Calculated properties

crystal & symmetry & case & theory & remark & result \\
\hline
amorphous InGaZnO$_4$ & - & Ga atom (neighbours O at 1.83, 1.83, 1.87 and 1.88 Å; nearest metal Ga at 2.96 Å; 2.4 Å from the defect) at interstitial H (charge +1; as a hydroxyl; nearest metals Ga at 2.4 Å, Zn at 2.5 Å, Zn at 2.7 Å, Zn at 2.8 Å and Ga at 3.0 Å) & r²SCAN ΔSCF & not checked against measurements; a learned potential made the glass; without the cell's charged background, about 0.2 eV higher per unit of positive charge & Ga 2p core-level binding energy shift relative to the Ga average in the defect-free film 0.50 eV \\
a-Ga-Zn-O (cation ratio Ga:Zn = 1:2) & - & Ga atom (neighbours O at 1.87, 1.88 and 1.91 Å; H at 1.52 Å; nearest metal Ga at 3.01 Å; 1.52 Å from the defect) at interstitial H (charge -1; as H on metal; nearest metals Ga at 1.5 Å, Zn at 2.2 Å, Zn at 2.3 Å, Zn at 2.9 Å and Zn at 3.4 Å) & HSE06 ΔSCF on r²SCAN geometries & not checked against measurements; a learned potential made the glass; usually not the lowest form at this charge; without the cell's charged background, about 0.2 eV higher per unit of positive charge & Ga 2p core-level binding energy shift relative to the Ga average in the defect-free film -0.17 eV \\
amorphous In-Ga oxide (In:Ga = 1:1) & - & nearest metal to an H on metal at an O vacancy holding one H (charge +1) & r²SCAN ΔSCF & not checked against measurements; a learned potential made the glass; without the cell's charged background, about 0.2 eV higher per unit of positive charge; some sites include a lasting rearrangement of the glass & Ga 2p BE shift vs. the defect-free film's Ga mean (average of 8 Ga sites) 0.04 eV; lowest shift in Ga 2p core-electron binding energy (ΔCEBE) among 8 gallium sites, measured from the gallium mean in the defect-free film -0.26 eV; E$_b$(Ga 2p, highest of 8 Ga sites) − E$_b$(Ga 2p, defect-free film mean) 0.30 eV; Ga 2p XPS binding energy shift from the gallium average of the defect-free film, mean of the 4 sites coordinated to 3 O and 1 H 0.01 eV; Ga 2p XPS binding energy shift from the gallium average of the defect-free film, mean of the 4 sites coordinated to 4 O and 1 H 0.06 eV; In 3d BE shift vs. the defect-free film's In mean (average of 4 In sites) 0.09 eV \\
amorphous Ga$_2$O$_3$ & - & Ga atom (neighbours O at 1.86, 1.87, 1.95 and 2.17 Å; H at 1.57 Å; nearest metal Ga at 2.85 Å; 1.58 Å from the defect) at interstitial H (charge -1; as H on metal; nearest metals Ga at 1.6 Å, Ga at 2.8 Å, Ga at 2.9 Å, Ga at 3.0 Å and Ga at 3.2 Å) & LAK ΔSCF on r²SCAN geometries & not checked against measurements; a learned potential made the glass; usually not the lowest form at this charge; without the cell's charged background, about 0.2 eV higher per unit of positive charge & Ga 2p core-level binding energy shift relative to the Ga average in the defect-free film -0.61 eV \\
w-AlN & - & (Ga$_{Al}$–V$_{N}$) defect complex, charge -1, atom: Ga with 3 N at 2.01 to 2.04 Å, part of the defect & HSE06 ΔSCF on r²SCAN geometries & such values missed their lab check, which had only other elements & Ga 2p binding energy minus that of gallium substituting for aluminum in charge state 0 -1.41 eV \\
amorphous In-Ga-Zn oxide (In:Ga:Zn = 1:4:1) & - & Ga atom (neighbours O at 1.90, 1.90 and 1.91 Å; H at 1.56 Å; nearest metal Ga at 2.92 Å; 1.56 Å from the defect) at an O vacancy holding one H (charge -1; as H on metal; the missing O was bonded to 1 In and 2 Ga; nearest metals Ga at 1.4 Å, In at 1.9 Å, Ga at 2.1 Å, In at 3.4 Å and Ga at 3.5 Å) & LAK ΔSCF on r²SCAN geometries & not checked against measurements; a learned potential made the glass; metals trap two of the electrons, and in HSE06 such forms are almost never as stable as charge +1; without the cell's charged background, about 0.2 eV higher per unit of positive charge & Ga 2p core-level binding energy shift relative to the Ga average in the defect-free film -0.19 eV \\
a-In-Ga-O (cation ratio In:Ga = 1:5) & - & Ga atom (with a share of the trapped electrons; neighbours O at 1.88, 1.91 and 2.07 Å; nearest metal In at 2.81 Å; 1.28 Å from the defect) at an O vacancy (charge 0; the missing O was bonded to 1 In and 3 Ga; nearest metals Ga at 1.3 Å, In at 2.2 Å, Ga at 2.4 Å, Ga at 3.0 Å and In at 3.5 Å) & LAK ΔSCF on r²SCAN geometries & not checked against measurements; a learned potential made the glass & Ga 2p core-level binding energy shift relative to the Ga average in the defect-free film -0.51 eV \\
a-Ga-Zn-O (cation ratio Ga:Zn = 5:1) & - & Ga atom (with a share of the trapped electrons; neighbours O at 1.84, 1.87 and 1.87 Å; nearest metal Ga at 2.44 Å; 1.49 Å from the defect) at an O vacancy (charge 0; the missing O was bonded to 3 Ga; nearest metals Ga at 1.5 Å, Ga at 1.6 Å, Ga at 2.2 Å, Ga at 3.4 Å and Ga at 3.7 Å) & r²SCAN ΔSCF & not checked against measurements; a learned potential made the glass & Ga 2p core-level binding energy shift relative to the Ga average in the defect-free film -0.42 eV \\
wurtzite GaN & P6$_3$mc, no. 186 & point defect Cu$_{i}$, charge +1, atom: Ga with 4 N at 1.90 to 2.05 Å and 1 Cu at 2.37 Å, 2.4 Å from the defect & HSE06 ΔSCF on r²SCAN geometries & such values missed their lab check, which had only other elements & Ga 2p XPS chemical shift relative to the defect-free host 0.70 eV \\
HfO$_2$ on the Ga-terminated GaAs(001) surface & - & Ga atom (bonded to 1 H at 1.55 Å, 1 O at 1.87 Å and 2 As at 2.43 to 2.44 Å; 0.6 Å into the GaAs from the interface) in a stack & HSE06 ΔSCF & atoms' shifts narrowly missed their lab check; one small model of the interface & Ga 2p chemical shift from the average binding energy in the bulk-like region of the GaAs -0.25 eV \\
amorphous multicomponent oxide with In, Ga and Zn cations in a mole ratio of 2:3:1 & - & Ga atom (neighbours O at 1.82, 1.84, 1.85 and 1.90 Å; nearest metal Ga at 3.11 Å), defect-free, melt-quenched sample 1 & LAK ΔSCF on r²SCAN geometries & not checked against measurements; a learned potential made the glass & Ga 2p core-level binding energy shift relative to the Ga average in the defect-free film -0.17 eV \\
amorphous In-Ga-Zn oxide (In:Ga:Zn = 1:3:2) & - & Ga atom (with a share of the trapped electrons; neighbours O at 1.88, 1.89 and 1.95 Å; nearest metal Ga at 2.57 Å; 1.76 Å from the defect) at an O vacancy (charge 0; the missing O was bonded to 2 Ga and 1 Zn; nearest metals Ga at 1.5 Å, Ga at 1.8 Å, Zn at 2.7 Å, Ga at 3.4 Å and Zn at 3.5 Å) & LAK ΔSCF on r²SCAN geometries & not checked against measurements; a learned potential made the glass & Ga 2p core-level binding energy shift relative to the Ga average in the defect-free film -0.38 eV \\
amorphous multicomponent oxide with In, Ga and Zn cations in a mole ratio of 3:1:2 & - & Ga atom (neighbours O at 1.82, 1.82, 1.84 and 1.93 Å; nearest metal Zn at 2.80 Å), defect-free, melt-quenched sample 2 & HSE06 ΔSCF on r²SCAN geometries & not checked against measurements; a learned potential made the glass & Ga 2p core-level binding energy shift relative to the Ga average in the defect-free film -0.20 eV \\
amorphous In-Ga-Zn oxide (In:Ga:Zn = 4:1:1) & - & Ga atom (with a share of the trapped electrons; neighbours O at 1.83, 1.87 and 1.93 Å; nearest metal Zn at 2.74 Å; 1.57 Å from the defect) at an O vacancy (charge 0; the missing O was bonded to 1 In, 1 Ga and 2 Zn; nearest metals Ga at 1.6 Å, In at 1.7 Å, Zn at 2.4 Å, Zn at 2.5 Å and Zn at 3.5 Å) & HSE06 ΔSCF on r²SCAN geometries & not checked against measurements; a learned potential made the glass & Ga 2p core-level binding energy shift relative to the Ga average in the defect-free film -0.35 eV \\
non-crystalline SiO$_2$ on the (001) plane of beta-phase Ga$_2$O$_3$ & - & Ga atom (bonded to 4 O at 1.82 to 1.89 Å; 4.6 Å into the β-Ga2O3 from the interface) in a stack & HSE06 ΔSCF & atoms' shifts narrowly missed their lab check; one small model of the interface & Ga 2p BE shift vs. the mean BE inside β-Ga$_2$O$_3$ 0.25 eV \\
amorphous multicomponent oxide with In, Ga and Zn cations in a mole ratio of 2:1:1 & - & Ga atom (with a share of the trapped electrons; neighbours O at 1.83, 1.87 and 1.89 Å; nearest metal In at 2.62 Å; 4.23 Å from the defect) at interstitial H (charge -1; as a hydroxyl; nearest metals In at 2.8 Å, In at 2.8 Å, In at 2.9 Å, In at 3.0 Å and In at 3.1 Å) & HSE06 ΔSCF on r²SCAN geometries & not checked against measurements; a learned potential made the glass; it may ionize in a larger cell; metals trap two of the electrons, and in HSE06 such forms are almost never as stable as charge +1; includes a lasting rearrangement of the glass; without the cell's charged background, about 0.2 eV higher per unit of positive charge & Ga 2p core-level binding energy shift relative to the Ga average in the defect-free film -0.84 eV \\
amorphous multicomponent oxide with In, Ga and Zn cations in a mole ratio of 1:2:1 & - & Ga atom (with a share of the trapped electrons; neighbours O at 1.90, 1.96 and 2.08 Å; nearest metal Zn at 2.38 Å; 4.02 Å from the defect) at an O vacancy holding one H (charge -1; as H on metal; the missing O was bonded to 1 In, 2 Ga and 1 Zn; nearest metals Zn at 1.8 Å, In at 2.2 Å, Ga at 2.4 Å, Ga at 3.1 Å and Zn at 3.4 Å) & r²SCAN ΔSCF & not checked against measurements; a learned potential made the glass; it may ionize in a larger cell; metals trap two of the electrons, and in HSE06 such forms are almost never as stable as charge +1; without the cell's charged background, about 0.2 eV higher per unit of positive charge & Ga 2p core-level binding energy shift relative to the Ga average in the defect-free film -0.58 eV \\
hafnium zirconium oxide (HfZrO$_4$) & Pc, no. 7 & (Ga$_{Hf}$–V$_{O}$) defect complex, polar orthorhombic phase, Hf and Zr in alternate (001) planes, charge +1, on the O site with 2 Hf at 2.04 to 2.14 Å and 1 Zr at 2.17 Å, atom: Ga with 6 O at 1.89 to 2.46 Å, part of the defect & PBEsol ΔSCF on r²SCAN geometries & such values missed their lab check, which had only other elements & Ga 2p binding energy minus that of gallium substituting for hafnium in charge state -1 0.29 eV \\
amorphous multicomponent oxide with In, Ga and Zn cations in a mole ratio of 4:2:3 & - & Ga atom (neighbours O at 1.82, 1.84, 1.86 and 1.89 Å; nearest metal Ga at 2.94 Å), defect-free, melt-quenched sample 6 & HSE06 ΔSCF on r²SCAN geometries & not checked against measurements; a learned potential made the glass & Ga 2p core-level binding energy shift relative to the Ga average in the defect-free film 0.13 eV \\
a-In-Ga-O (cation ratio In:Ga = 3:1) & - & Ga atom (with a share of the trapped electrons; neighbours O at 1.84, 1.87 and 1.89 Å; nearest metal In at 2.83 Å; 1.77 Å from the defect) at an O vacancy (charge 0; the missing O was bonded to 2 In and 2 Ga; nearest metals Ga at 1.8 Å, In at 1.9 Å, Ga at 2.2 Å, In at 2.7 Å and Ga at 3.3 Å) & LAK ΔSCF on r²SCAN geometries & not checked against measurements; a learned potential made the glass; it may ionize in a larger cell & Ga 2p core-level binding energy shift relative to the Ga average in the defect-free film -1.01 eV \\